{"compound": "SiHF* → SiF* + H* on Ru/Si-terminated RuSi(110) with the CsCl structure", "method": "rev-vdW-DF2", "Si-H distance in the transition state (breaking bond) [Å]": 2.42, "magnitude of the transition state's imaginary frequency (rigid slab) [cm-1]": 360, "net Bader charge on the adsorbate in the transition state [e]": -0.09, "zero-point correction to the forward barrier [eV]": -0.08}
{"compound": "Si2H6* → SiH3SiH2* + H* on C49 TiSi2(021) (Si-terminated, a < c < b setting)", "method": "rev-vdW-DF2", "Si-H distance in the transition state (breaking bond) [Å]": 1.81, "magnitude of the transition state's imaginary frequency (rigid slab) [cm-1]": 219, "net Bader charge on the adsorbate in the transition state [e]": -0.39, "zero-point correction to the forward barrier [eV]": -0.08}
{"compound": "the reaction Si2H6* → SiH3SiH2* + H* on Ir(111) precovered with 3.1 acac per nm²", "system": "1.61 nm² cell, acac: acetylacetonate", "method": "rev-vdW-DF2", "remark": "the layer has a lower arrangement that the search missed; the barrier may be too high, as the path starts above the reactants' lowest state; the layer rearranges into a higher form than its reference, and a lower one may exist; the search may have missed a lower arrangement of the layer; the saddle is mainly another motion than the bond's breaking", "Si-H distance in the transition state (breaking bond) [Å]": 1.56, "magnitude of the transition state's imaginary frequency (rigid slab) [cm-1]": 76, "net Bader charge on the adsorbate in the transition state [e]": 0.01, "zero-point correction to the forward barrier [eV]": -0.05}
{"compound": "the reaction SiH2OC(CH3)(CHC(CH3)(O))* → SiHOC(CH3)(CHC(CH3)(O))* + H* on Mo(111)", "method": "rev-vdW-DF2", "Si-H distance in the transition state (breaking bond) [Å]": 1.82, "magnitude of the transition state's imaginary frequency (rigid slab) [cm-1]": 537, "net Bader charge on the adsorbate in the transition state [e]": -1.73, "zero-point correction to the forward barrier [eV]": -0.06}
{"compound": "H transfer to the surface (Si2H6* → SiH3SiH2* + H*) on the Si-terminated (112) slab of tetragonal MoSi2 with a preadsorbed O layer of 12.1 atoms nm⁻²", "system": "lateral cell area: 1.24 nm²", "method": "rev-vdW-DF2", "remark": "the layer has a lower arrangement that the search missed; the surface itself rearranges; may include a further rebuilding of the surface", "Si-H distance in the transition state (breaking bond) [Å]": 2.06, "magnitude of the transition state's imaginary frequency (rigid slab) [cm-1]": 1013, "net Bader charge on the adsorbate in the transition state [e]": -0.29, "zero-point correction to the forward barrier [eV]": -0.06}
{"compound": "SiH2Br* → SiHBr* + H* on Si-terminated TiSi(210) (b < c < a)", "method": "rev-vdW-DF2", "Si-H distance in the transition state (breaking bond) [Å]": 2.02, "magnitude of the transition state's imaginary frequency (rigid slab) [cm-1]": 709, "net Bader charge on the adsorbate in the transition state [e]": -0.66, "zero-point correction to the forward barrier [eV]": -0.08}
{"compound": "the reaction SiHCl2* → SiCl2* + H* on Rh(211)", "method": "rev-vdW-DF2", "remark": "the saddle is mainly another motion than the bond's breaking", "Si-H distance in the transition state (breaking bond) [Å]": 1.55, "magnitude of the transition state's imaginary frequency (rigid slab) [cm-1]": 278, "net Bader charge on the adsorbate in the transition state [e]": 0.28, "zero-point correction to the forward barrier [eV]": -0.04}
{"compound": "decomposition of chemisorbed or physisorbed SiH3CH3 to surface-bound SiH2CH3 and H on Co/Si-terminated CoSi(100)", "method": "rev-vdW-DF2", "remark": "it probably has a faster way to split", "Si-H distance in the transition state (breaking bond) [Å]": 2.55, "magnitude of the transition state's imaginary frequency (rigid slab) [cm-1]": 350, "net Bader charge on the adsorbate in the transition state [e]": -0.23, "zero-point correction to the forward barrier [eV]": -0.07}
{"compound": "SiHBr* → SiBr* + H* on the Si-terminated NbSi2(10-12) surface", "method": "rev-vdW-DF2", "Si-H distance in the transition state (breaking bond) [Å]": 1.94, "magnitude of the transition state's imaginary frequency (rigid slab) [cm-1]": 382, "net Bader charge on the adsorbate in the transition state [e]": -0.48, "zero-point correction to the forward barrier [eV]": -0.05}
{"compound": "decomposition of chemisorbed or physisorbed SiH2CH2CHCH2 to surface-bound SiHCH2CHCH2 and H on Ni/Si-terminated NiSi(111)", "method": "rev-vdW-DF2", "remark": "the barrier may be too low, as DFT didn't follow the whole path", "Si-H distance in the transition state (breaking bond) [Å]": 2.33, "magnitude of the transition state's imaginary frequency (rigid slab) [cm-1]": 538, "net Bader charge on the adsorbate in the transition state [e]": -1.03, "zero-point correction to the forward barrier [eV]": -0.08}
{"compound": "dissociation of adsorbed SiH3CH3 into adsorbed SiH2CH3 and H on Cu(111)", "method": "rev-vdW-DF2", "Si-H distance in the transition state (breaking bond) [Å]": 1.95, "magnitude of the transition state's imaginary frequency (rigid slab) [cm-1]": 471, "net Bader charge on the adsorbate in the transition state [e]": -0.04, "zero-point correction to the forward barrier [eV]": -0.06}
{"compound": "the reaction SiH* → H* + Si* on Ru(10-11)", "method": "rev-vdW-DF2", "remark": "the saddle is mainly another motion than the bond's breaking", "Si-H distance in the transition state (breaking bond) [Å]": 1.56, "magnitude of the transition state's imaginary frequency (rigid slab) [cm-1]": 644, "net Bader charge on the adsorbate in the transition state [e]": 0.32, "zero-point correction to the forward barrier [eV]": -0.05}
{"compound": "elementary step SiH3CH3* → SiH2CH3* + H* on the Ni-terminated (100) surface of δ-Ni2Si (axes b < a < c)", "method": "rev-vdW-DF2", "remark": "it probably has a faster way to split", "Si-H distance in the transition state (breaking bond) [Å]": 2.19, "magnitude of the transition state's imaginary frequency (rigid slab) [cm-1]": 482, "net Bader charge on the adsorbate in the transition state [e]": 0.08, "zero-point correction to the forward barrier [eV]": -0.05}
{"compound": "SiH2N(C(CH3)(NCH3))(CH3)* → SiHN(C(CH3)(NCH3))(CH3)* + H* on the Si-terminated NiSi2(111) surface", "method": "rev-vdW-DF2", "Si-H distance in the transition state (breaking bond) [Å]": 1.69, "magnitude of the transition state's imaginary frequency (rigid slab) [cm-1]": 615, "net Bader charge on the adsorbate in the transition state [e]": -0.27, "zero-point correction to the forward barrier [eV]": -0.06}
{"compound": "transfer of one H atom from adsorbed cyclo[C(CH2CH3)(SiH3)CHCHCHCH] to the surface, giving cyclo[C(CH2CH3)(SiH2)CHCHCHCH]*, on the silicon-terminated (111) facet of CoSi2", "method": "rev-vdW-DF2", "Si-H distance in the transition state (breaking bond) [Å]": 1.60, "magnitude of the transition state's imaginary frequency (rigid slab) [cm-1]": 264, "net Bader charge on the adsorbate in the transition state [e]": -1.31, "zero-point correction to the forward barrier [eV]": -0.06}
{"compound": "scission of SiHCH3* into SiCH3* and H* on the (011) face of PtSi terminated by Si (axes b < a < c)", "method": "rev-vdW-DF2", "Si-H distance in the transition state (breaking bond) [Å]": 2.35, "magnitude of the transition state's imaginary frequency (rigid slab) [cm-1]": 94, "net Bader charge on the adsorbate in the transition state [e]": 0.42, "zero-point correction to the forward barrier [eV]": -0.05}